Computed values

Fe₃U₂Si (P6₃/mmc, no. 194) by HSE06 (remark: doubtful: it includes the strain energy of another functional's geometry) => formation energy 0.29 eV/atom
U2NiZnSn2 (P-6m2) by r²SCAN (remark: doubtful) => formation energy -0.20 eV/atom